Calculated properties

compound & space group & system & theory & remark & result \\
\hline
Cd2Zn3Se3Te2 & No. 160 & -1% isotropic strain within the (11-20) plane & DFT-PBEsol & without LO-TO splitting & highest zone-center phonon 231 cm⁻¹ \\
YW2Si2C & No. 123 & - & DFT-r2SCAN & - & density of states within about 0.2 eV of the Fermi level 0.377 states/eV per atom; Drude plasma energy (mean over directions) 4.324 eV; Drude plasma energy (in the basal plane) 4.518 eV; Drude plasma energy (along c) 3.906 eV; resistivity times mean free path, ρλ (mean over directions) 14.79 10⁻¹⁶ Ω m²; resistivity times mean free path, ρλ (in the basal plane) 13.72 10⁻¹⁶ Ω m² \\